Computed values

At the r²SCAN+U level, ZnMn2GeO6 (space group R3) (at 600 K) shows a 50% quantile of the κ<sub>L</sub>-weighted phonon frequency distribution of 65 cm^-1 and a 90% quantile of the κ<sub>L</sub>-weighted phonon frequency distribution of 205 cm^-1.